DFT results

According to LAK, TiCs2ClBr5 (I4mm) (remark: doubtful) has a hole mass (harmonic mean over directions) of 1.331 m_e.
According to r²SCAN, ZnSb2O6 (C2/m) (at 10 GPa) (remark: doubtful) has a hole mass (harmonic mean over directions) of 1.264 m_e.
At the GGA-PBEsol level, ZnCd2Se2Te (P3m1) shows a hole mass (harmonic mean over directions) of 0.153 m_e, a shear modulus (Hill average) of 18.05 GPa, a Young's modulus (Hill average) of 48.52 GPa, an elastic constant C11 of 80.69 GPa and an elastic constant C12 of 39.17 GPa.
According to HSE, C14H18Br2At2N2 (P-1) (remark: doubtful) has a hole mass (harmonic mean over directions) of 3.442 m_e.
At the r²SCAN level, ZrMgNa2SeS3 (P1) shows a hole mass (harmonic mean over directions) of 0.644 m_e and an energy relative to the Pm order of -4.127 meV/atom.
According to r2SCAN+rVV10, CrLiKO4 (I-4) (+1% biaxial strain in the (001) plane) (remark: doubtful) has a hole mass (harmonic mean over directions) of 6.080 m_e.
At the MS2 level, HfPbSiO5 (C2/c) (on the lattice of CaHfSiO5) shows a hole mass (harmonic mean over directions) of 1.029 m_e.
At the GGA-PBEsol level, Li3ClI2 (Imm2) shows a hole mass (harmonic mean over directions) of 1.069 m_e, a shear modulus (Hill average) of 5.62 GPa, a Young's modulus (Hill average) of 15.33 GPa, a Poisson's ratio (Hill average) of 0.364 and a longitudinal speed of sound in a polycrystal of 2.916 km/s.
Experiment gives unstrained ZnO (P63mc) a hole mass of 0.59 m_e (overall value). At the r²SCAN level, ZnO (R3m) (-3% biaxial strain in the (10-10) plane) shows a hole mass (harmonic mean over directions) of 0.558 m_e, an energy relative to the unstrained cell of 12.38 meV/atom and a mean in-plane stress, positive in tension of -5.478 GPa.
At the r2SCAN+D3(BJ) level, C9H5N (P-1) shows a hole mass (harmonic mean over directions) of 3.143 m_e.
According to GGA-PBEsol, Zn4Mg3Se7 (R3m) has a hole mass (harmonic mean over directions) of 0.357 m_e, a shear modulus (Hill average) of 20.67 GPa, a Young's modulus (Hill average) of 55.26 GPa, an elastic constant C11 of 90.45 GPa and an elastic constant C12 of 41.01 GPa.
According to GGA-PBEsol, NbAlBa2O6 (Fm-3m) (+2% biaxial strain in the (111) plane) (remark: doubtful: the result may have an error that comes from the set-up or the analysis) has a hole mass (harmonic mean over directions) of 1.247 m_e.